{"formula": "BaAg2PdF6", "sg": "C2/m, #12", "xc": "DFT (r2SCAN)", "bulk modulus [GPa]": 59}
{"formula": "La2PtP2", "sg": "P63/mmc, #194", "xc": "DFT (r2SCAN)", "elastic constant (C11) [GPa]": 161, "elastic constant (C12) [GPa]": 81.1, "elastic constant (C13) [GPa]": 70.9, "elastic constant (C33) [GPa]": 144, "elastic constant (C44) [GPa]": 52.3}
{"formula": "La8IrAg2", "sg": "C2/m, #12", "xc": "DFT (r2SCAN)", "resistivity times mean free path along worst axis [×10⁻¹⁶ Ω m²]": 31.9}
{"formula": "Cs4PbNp3O12", "sg": "Im-3m, #229", "xc": "r2SCAN+U", "mean Bader basin volume (Cs) [Å³]": 28.8, "mean Bader basin volume (Pb) [Å³]": 20.7, "mean Bader basin volume (Np) [Å³]": 14.3, "mean Bader basin volume (O) [Å³]": 14.1}
{"formula": "Cs2CuAuCl6", "sg": "I4/mmm, #139", "xc": "r2SCAN+rVV10", "hole mass (in the ab plane) [m_e]": 0.28, "hole mass (along c) [m_e]": 1.0}
{"formula": "C13H15N3S", "sg": "Cc, #9", "xc": "r2SCAN+rVV10", "electrons per atom (filled shells, C 2p)": 2.9, "band centre from the valence band top (filled shells, C 2p) [eV]": -5.31, "electrons per atom (filled shells, H 1s)": 0.7, "band centre from the valence band top (filled shells, H 1s) [eV]": -6.01, "electrons per atom (filled shells, N 2p)": 3.0, "band centre from the valence band top (filled shells, N 2p) [eV]": -4.96}
{"formula": "CaNi6Sn6", "sg": "Immm, #71", "xc": "DFT (r2SCAN)", "interband ε2 (3 eV)": 16, "interband ε2 (5 eV)": 11}
{"formula": "C15H16O5", "sg": "P-1", "xc": "r2SCAN+rVV10", "electrons per atom (filled shells, C 2p)": 2.7, "band centre from the valence band top (filled shells, C 2p) [eV]": -4.86, "electrons per atom (filled shells, H 1s)": 0.7, "band centre from the valence band top (filled shells, H 1s) [eV]": -4.81, "electrons per atom (filled shells, O 2p)": 4.4, "band centre from the valence band top (filled shells, O 2p) [eV]": -4.09}
{"formula": "CrMnRh2", "sg": "P4/mmm, #123", "xc": "DFT (r2SCAN)", "states at the Fermi level per eV per atom of its element (Cr 3d)": 0.83, "states at the Fermi level per eV per atom of its element (Mn 3d)": 0.74, "states at the Fermi level per eV per atom of its element (Rh 4d)": 0.97}
{"formula": "C12H24B2F8Na5NdO21", "sg": "R32", "xc": "r2SCAN+rVV10", "electron mass (in the ab plane) [m_e]": 14, "electron mass (along c) [m_e]": 23}
{"formula": "K2GaNpO6", "sg": "Fm-3m, #225", "xc": "hybrid DFT (HSE06)", "calculated band gap [eV]": 2.69}
{"formula": "La2Ti3O9", "sg": "P-1, #2", "xc": "r2SCAN with spin–orbit coupling", "valence spin splitting [meV]": 0.00, "valence spin splitting coefficient α [eV Å]": 0.00, "conduction spin splitting [meV]": 0.00, "conduction spin splitting coefficient α [eV Å]": 0.00}